Calculated properties

formula  space group  system  functional  remark  result
β-phase Si₃N₄(0001) at coverages of 6.0 NH₂ nm⁻² and 6.0 NH nm⁻²  -  reaction N-H* + Y(MeCp)3 → N-Y(MeCp)2* + MeCpH (first ligand exchange), 1.50 nm² supercell  rev-vdW-DF2//r2SCAN+rVV10  r2SCAN+rVV10 missed its lab check on barriers  barrier height ΔE‡ referenced to the adsorbed reactant state 1.67 eV; barrier height measured from the separated reactants 0.74 eV; ΔE‡_rev (adsorbed products → TS) 0.70 eV; effective barrier with desorption included (largest climb from any state to a later one along the reaction path) 1.67 eV
gaseous pyrazine  -  -  binary-encounter-Bethe (BEB) theory on G0W0 levels//ωB97X-D3(BJ)  not checked against measurements  total electron-impact ionization cross section at 10 eV 0.0117 Å²; total electron-impact ionization cross section at 12 eV 0.497 Å²; total electron-impact ionization cross section at 15 eV 1.68 Å²; total electron-impact ionization cross section at 20 eV 4.13 Å²; total electron-impact ionization cross section at 30 eV 8.00 Å²; total electron-impact ionization cross section at 50 eV 11.4 Å²
TiSi  Pnma  I trapped at a vacancy of Ti, I next to 6 Si and 4 Ti, host Si displaced off the lattice sites  r²SCAN  -  I Bader charge -0.69 e; I Bader volume 23.7 Å³
Si at the Σ5 (001) twist GB in fcc Al  -  0.80 nm² per solute atom  PBEsol  only its sign in r2SCAN was checked against measurements  Rice-Wang embrittlement energy per solute atom, signed negative for embrittlers and positive for cohesion enhancers, solute not redistributed after cleavage 0.03 eV
silicon  P6₃/mmc, #194  cleavage fracture on (10-10) planes, 2H diamond-type polytype, separated between layers 2.21 Å apart  r²SCAN  on a k-mesh that may miss the band edges  calculated Eg with the two halves rigidly pulled apart by 0.15 Å 0.55 eV; calculated Eg with the two halves rigidly pulled apart by 0.3 Å 0.42 eV; calculated Eg with the two halves rigidly pulled apart by 0.45 Å 0.25 eV; calculated Eg with the two halves rigidly pulled apart by 0.6 Å 0.06 eV; calculated Eg with the two halves rigidly pulled apart by 0.8 Å 0.00 eV; calculated Eg with the two halves rigidly pulled apart by 1.05 Å 0.00 eV
amorphous In-Ga-Zn oxide (In:Ga:Zn = 4:2:3)  -  Ga atom (with a share of the trapped electrons; neighbours O at 1.90, 1.93 and 2.04 Å; nearest metal Zn at 2.60 Å; 1.69 Å from the defect) at an O vacancy (charge 0; the missing O was bonded to 1 In, 1 Ga and 1 Zn; nearest metals Ga at 1.7 Å, Zn at 1.9 Å, In at 2.4 Å, Zn at 3.0 Å and Zn at 3.5 Å)  LAK ΔSCF on r2SCAN geometries  not checked against measurements; a learned potential made the glass  Ga 2p chemical shift in binding energy, referenced to the average of all Ga sites in the defect-free film -0.72 eV
monoclinic HfO2  P21/c  F on O's site next to S on O's site, charge -1, on the O site with 3 Hf at 2.04 to 2.14 Å, atom: S with 4 Hf at 2.36 to 2.68 Å, 5 O at 2.56 to 2.99 Å and 1 F at 2.65 Å, part of the defect  HSE06 ΔSCF on r2SCAN geometries  such values missed their lab check, which had only other elements  S 2p core-level binding energy shift relative to substitutional S on the O site in charge state 0 -0.24 eV
wurtzite aluminum nitride  -  (Zn_Al + Zr_Al) complex, charge +1, spin 1/2, about Cs symmetry, nucleus: N with 4 Al at 1.89 to 1.90 Å, 2.92 Å from the atom with the most spin  HSE06  -  l = 1 component of the spin population in the atom's PAW sphere 0.034 electrons
HfSiO₄ glass  -  reaction Si-O + NH3 → Si-NH2 + H-O of one molecule with one Si-O bond, site selected as typical, Si–O distance 1.62 Å, first shell of 4 O for the attacked Si and 2 Si for the leaving O, Si–O–Si = 133°  PBE0-D3(BJ) on r2SCAN+rVV10 geometries  a learned potential made the glass  calculated band gap Eg at Γ of the pristine host (no molecule present) 6.57 eV; calculated Eg (supercell, Γ, pre-reaction complex) 6.48 eV
reaction Ru(C6H6)(chd)* → Ru(C6H6)* + chd* on Al-terminated RuAl(100) precovered with 22.3 Ru per nm²  -  1.61 nm² cell, chd: 1,3-cyclohexadiene  r2SCAN+rVV10//rev-vdW-DF2  the same calculation in rev-vdW-DF2 missed its lab check on clean surfaces' barriers; the search may have missed a lower arrangement of the layer; no saddle, and the path may rise further  E_max of the proposed path vs. gas-phase reactant -5.20 eV
Ag segregant at the N-terminated Ru(0001)/TiN(111) coincidence interface  -  interfacial solute density of one atom per 1.01 nm², 16:13 surface cells in coincidence at 13.9°, TiN side strained by 0.3% and 0.3%  r²SCAN  this method missed its lab check; an idealized interface, with no sites tried inside the TiN  free-surface minus interface segregation energy per solute atom (Rice-Wang, negative = embrittling), with the solute on the Ru fracture surface -1.02 eV; change in work of separation per unit area (solute on the Ru fracture surface) -0.16 J/m²
wurtzite gallium(III) nitride  P6₃mc, #186  (Al_Ga + Li_Ga) complex, charge 0, spin 1, about C1 symmetry, nucleus: Ga with 4 N at 1.93 to 1.95 Å, 1.95 Å from the atom with the most spin, the lower in isotropic coupling's size of 2 such  HSE06  -  CQ(⁶⁹Ga) 13.1 MHz; asymmetry of the EFG tensor 0.20; integrated spin magnetization in the atom's Voronoi volume -0.005 electrons; s contribution to the site's PAW-sphere spin magnetisation -0.006 electrons; l = 1 component of the spin population in the atom's PAW sphere -0.009 electrons; integrated d spin density inside the atomic PAW sphere 0.009 electrons
wurtzite GaN with Ca on 8.33% of the cation sites and Sn on 8.33% of the cation sites  -  stress-free, one quasi-random Ga40Ca4Sn4N48 cell, lowest unconstrained path found for polarization reversal in 48 formula units  r2SCAN+rVV10  -  transition-state cell volume normalized per cation site 24.56 Å³; c/a (TS) 1.622; calculated bandgap (at the transition state) 1.51 eV
reaction Ru(cymene)(tmm)* → Ru(cymene)* + tmm* on Ru(0001) precovered with 7.5 NH per nm²  -  1.59 nm² cell, cymene: p-cymene, tmm: trimethylenemethane  harmonic transition-state theory on RPBE//rev-vdW-DF2  the layer has a lower arrangement that the search missed; the layer rearranges into a lower form than its reference; only an estimate, as no saddle converged; may be too fast, as any rise to the separated fragments isn't counted; the reactant is unbound in this method, so this means little  log10(kf/s⁻¹) at 200 °C -28.1; log10(kf/s⁻¹) at 300 °C -21.2; log10(kf/s⁻¹) at 400 °C -16.4
Si vacancy near the interface of nitrided SiO2 on Si0.75Ge0.25(110) strained to Si  -  2.7 angstroms inside the Si₀.₇₅Ge₀.₂₅ from interface 1, at a site with 2 Ge and 2 Si bonds  HISS  one site in one model; one charge is only metastable; the same calculation in HSE06 missed its lab check  defect transition level (-1/-2) above EV of Si₀.₇₅Ge₀.₂₅ 1.22 eV
Cu₂Al₃  P-3m1, #164  suspended (10-10)-oriented film, 1.84 nm in thickness,, 16 atomic layers, symmetric Al termination  PBEsol on rescaled r2SCAN geometries  not checked against measurements  E − E_bulk per atom (0 K, μ of excess atoms set to that of metallic Al) 0.138 eV per atom; surface energy per nominal area at 0 K (excess atoms referenced to Al metal) 1.40 J/m²
OH⁻-induced splitting of AlCl₂(H₂O)-PH₂ (AlP model cluster) at its Al–P bond under aqueous conditions  -  microsolvated by 3 additional H2O, c(etchant) = 1 mol/L, bond hydrolysis  ωB97M-V/C-PCM//B3LYP-D4  this method missed its lab check; a lower path may exist; the metal has fewer neighbors than in many solids, so may react far more easily than its film; the metal may hold too few waters; ωB97M-V's barriers on metals are below measured ones  effective activation Gibbs energy at 25 °C (maximum rise above the lowest preceding minimum, reactants included) 40.6 kJ/mol; log10 of the reaction rate per bond in 1/s from the Eyring equation at 25 °C with 1 M etchant 5.7
reaction Ti(CH3)Cl3* → Ti(CH2)Cl3* + H* on Al-terminated γ-TiAl(110) precovered with 17.5 Al per nm²  -  surface cell area 1.37 nm²  rev-vdW-DF2  this method missed its lab check on clean surfaces' barriers; DFT didn't follow the whole path  transition-state energy relative to the gas-phase reactant -0.04 eV; TS energy shift, covered minus clean surface, gas-referenced 0.91 eV
added Re atom in a-Ti₄₇N₃₃O₂₀  -  seeded in the largest open-volume sites and relaxed, site-averaged  r²SCAN  a learned potential made the glass  Bader charge of Re at the saddle point of the lowest-barrier hop -0.04 e; V_Bader(Re) at the lowest-barrier saddle point 19.7 Å³; m_Re at the transition state (TS) of the lowest-barrier hop 0 Bohr magnetons; dNN(Re) at the saddle point of the lowest-barrier hop 2.05 Å
amorphous Ga-Zn-O with Ga:Zn = 5:1  -  Zn atom (bonded to 4 O at 1.91 to 2.03 Å), pristine structure from quench run 5  LAK on r2SCAN geometries  such values missed their lab check; a learned potential made the glass  ⁶⁷Zn C_Q -18.9 MHz
bare Cu2O(111)  -  O atom (in C5HF6O2; bonded to C, and to Cu of the surface; one of 2 alike) of reacted hexafluoroacetylacetone (enol) (split into C5HF6O2 (on Cu) and H (on O)), coverage 0.81 per nm²  HSE06 ΔSCF on r2SCAN+rVV10 geometries  not checked against measurements; another termination may be more stable; the surface is metastable, as it has a lower form; includes a rearrangement of the slab; other products may be lower; less sure, as electrons probably drifted into a level that the hole pulls down  shift in O 1s binding energy from O bonded to C in gaseous Hhfac -1.51 eV
aqueous cleavage of the Si-Ge bond of SiH2-Ge on an edge of a ten-atom cage cut from silicon and capped with H, as on a (100) face, with Si elsewhere (a cluster model of SiGe) by F⁻  -  3 added explicit waters, c(etchant) = 1 mol/L, along the associative path  ωB97M-V/C-PCM//B3LYP-D4  this method missed its lab check; ωB97M-V's barriers for Ge and SiGe are far above those from measured etch rates  effective activation Gibbs energy at 25 °C (maximum rise above the lowest preceding minimum, reactants included) 77.5 kJ/mol; log10 of the reaction rate per bond in 1/s from the Eyring equation at 25 °C with 1 M etchant -0.8
Co(CH₂CHCH₂)(CO)₃ on Co/Si-terminated CoSi(100) with 14.1 preadsorbed Si atoms per nm²  -  surface cell area 1.56 nm²  r2SCAN+rVV10//rev-vdW-DF2  the same calculation in rev-vdW-DF2 missed its lab check on clean surfaces; the surface itself rearranges; the slab's lower magnetic state isn't used  adsorption energy ΔE_ads (exothermic negative) -0.89 eV
orthorhombic Hf₀.₅Zr₀.₅O₂ slab between the (111) surfaces of two TiN electrodes  -  Ti atom (bonded to 2 O at 1.97 to 2.16 Å, 2 N at 1.99 to 2.05 Å and 1 F at 2.22 Å; bonded to the added F; in the electrode's outer plane that the polarization points towards) at F on O's site (1.1 Å outside the electrode's outer plane that the polarization points towards) in a stack  r²SCAN  one small model of the interface; includes a wider rearrangement of the stack; atoms move off their sites; the stack's own moments are left out  ground-state Bader charge of Ti 1.48 e